Calculated properties

| formula | symmetry | system | method | remark | result |
|---|---|---|---|---|---|
| Ir<sub>5</sub>Cu | P4/mmm | - | PBEsol+DMFT | - | largest long-lived d-shell local moment in the paramagnetic state 0.010 μB; largest instantaneous d-shell magnetic moment 0.402 μB; quasiparticle mass enhancement factor m*/m<sub>b</sub> 1.001 |
| NiAl<sub>2</sub>Cu<sub>3</sub> | Pmmm | - | PBEsol+DMFT | - | largest long-lived d-shell local moment in the paramagnetic state 0.013 μB; largest instantaneous d-shell magnetic moment 0.922 μB; quasiparticle mass enhancement factor m*/m<sub>b</sub> 1.046 |
| W<sub>2</sub>Co<sub>3</sub>Cu | R-3m | - | PBEsol+DMFT | - | largest long-lived d-shell local moment in the paramagnetic state 0.491 μB; largest instantaneous d-shell magnetic moment 1.540 μB; quasiparticle mass enhancement factor m*/m<sub>b</sub> 1.552 |
| VW<sub>3</sub>S<sub>7</sub>Te | P3m1 | - | PBEsol+DMFT | - | largest long-lived d-shell local moment in the paramagnetic state 0.519 μB; largest instantaneous d-shell magnetic moment 1.825 μB; quasiparticle mass enhancement factor m*/m<sub>b</sub> 1.468 |
| MoMn<sub>2</sub>Al<sub>5</sub> | I4/mmm | - | PBEsol+DMFT | - | largest long-lived d-shell local moment in the paramagnetic state 2.295 μB; largest instantaneous d-shell magnetic moment 2.789 μB |
| Mn3Fe3PdNi | Cmcm | - | PBEsol+DMFT | - | largest long-lived d-shell local moment in the paramagnetic state 3.283 μB; largest instantaneous d-shell magnetic moment 3.504 μB |
| L12 TaCo<sub>3</sub> | - | +1.5% uniaxial strain along [111] | PBEsol+DMFT | - | largest long-lived d-shell local moment in the paramagnetic state 0.227 μB; largest instantaneous d-shell magnetic moment 1.442 μB; quasiparticle mass enhancement factor m*/m<sub>b</sub> 1.494 |
| NiPtF<sub>6</sub> | P312 | - | PBEsol+DMFT | - | largest long-lived d-shell local moment in the paramagnetic state 1.908 μB; largest instantaneous d-shell magnetic moment 1.934 μB |
| VIrCoGa | F-43m | - | PBEsol+DMFT | - | largest long-lived d-shell local moment in the paramagnetic state 1.298 μB; largest instantaneous d-shell magnetic moment 1.836 μB |
| Zr<sub>2</sub>TiWN<sub>4</sub> | C2/m | -1.5% biaxial strain in the (100) plane | PBEsol+DMFT | - | largest long-lived d-shell local moment in the paramagnetic state 0.060 μB; largest instantaneous d-shell magnetic moment 1.383 μB; quasiparticle mass enhancement factor m*/m<sub>b</sub> 1.037 |
| Mn<sub>4</sub>N | Pm-3m | +1.5% biaxial strain in the (110) plane | PBEsol+DMFT | - | largest long-lived d-shell local moment in the paramagnetic state 3.176 μB; largest instantaneous d-shell magnetic moment 3.462 μB |
| Co<sub>4</sub>Mg<sub>3</sub>Ge | P4/mmm | at 10 GPa | PBEsol+DMFT | - | largest long-lived d-shell local moment in the paramagnetic state 0.422 μB; largest instantaneous d-shell magnetic moment 1.310 μB; quasiparticle mass enhancement factor m*/m<sub>b</sub> 1.824 |
| Hf<sub>2</sub>TiO<sub>5</sub> | Cmc2<sub>1</sub> | at 8 GPa | PBEsol+DMFT | doubtful: the cells may differ in a second way, such as a distortion that only some of them made, so their differences needn't come from the stated change | largest long-lived d-shell local moment in the paramagnetic state 1.752 μB; largest instantaneous d-shell magnetic moment 1.973 μB |
| Mn<sub>2</sub>C | I4/mcm | - | PBEsol+DMFT | - | largest long-lived d-shell local moment in the paramagnetic state 1.090 μB; largest instantaneous d-shell magnetic moment 2.287 μB; quasiparticle mass enhancement factor m*/m<sub>b</sub> 2.397 |
| Sr3Rh7Cu2 | R-3m | - | PBEsol+DMFT | - | largest long-lived d-shell local moment in the paramagnetic state 0.159 μB; largest instantaneous d-shell magnetic moment 1.176 μB; quasiparticle mass enhancement factor m*/m<sub>b</sub> 1.253 |
| HfTaNbWC<sub>4</sub> | Cm | -1.5% uniaxial strain along [001] | PBEsol+DMFT | - | largest long-lived d-shell local moment in the paramagnetic state 0.056 μB; largest instantaneous d-shell magnetic moment 1.655 μB; quasiparticle mass enhancement factor m*/m<sub>b</sub> 1.016 |